| formula | system | method | remark | Ir 4f7/2 binding energy (referenced to the Fermi level, calibrated to one measured line) [eV] | Ir 4f7/2 core-level shift with respect to the substrate line [eV] | initial-state contribution to the Ir 4f7/2 core-level shift relative to the substrate peak [eV] | Ir 4f7/2 XPS shift due to final-state effects, measured from the substrate's own peak [eV] |
|---|---|---|---|---|---|---|---|
| Ir(111) (clean surface) | surface Ir atom (bonded to 9 Ir, and to Zr of the adsorbate; level with the adsorbate-free surface's top heavy atom; one of 2 alike) beside intact adsorbed Zr(NMe2)4, coverage 0.98 per nm² | r2SCAN ΔSCF on r2SCAN+rVV10 geometries | its lab check passed, but had no case like this | 60.26 | -0.55 | -0.63 | 0.08 |